| compound | method | remark | Allen-Feldman thermal conductivity at 300 K [W/(m K)] | thermal diffusivity at 300 K [mm²/s] |
|---|---|---|---|---|
| arsenic-antimony-tellurium-selenium glass (17 at.% As, 27 at.% Sb, 50 at.% Te and 6 at.% Se) | r²SCAN+rVV10 | a learned potential made the glass; this method failed its lab check; its conductivities tend to be low | 0.157 | 0.130 |